Calculated properties

| compound | space group | case | method | remark | initial-state Hf 4f core-level binding energy shift relative to the pristine crystal for an atom 3.2 Å from the defect center [eV] | initial-state Hf 4f core-level binding energy shift relative to the pristine crystal for an atom 4.4 Å from the defect center [eV] |
|---|---|---|---|---|---|---|
| monoclinic HfO2 | P21/c | Sn on Hf's site next to Ta on Hf's site, charge +1 | r2SCAN | such values missed their lab check, which had only other elements | 0.33 | 0.10 |